* face-centered cubic Al: DFT-r2SCAN bulk modulus 93 GPa [observed: bulk modulus 75 GPa (adiabatic)]
* Na₂Dy₈Ge₆O₂₄(O₂) (space group P3̄): DFT-r2SCAN volume 12.7 Å³ per atom
* Sr2Bi2O5 (space group Pnma): DFT-HSE06 formation energy -1.95 eV per atom
* Ni₂Ir₁₁HgSn₁₂Bi₂ (space group R3̄m), (0001) facet, alternate slab termination, spin-restricted: DFT-r2SCAN work function 4.24 eV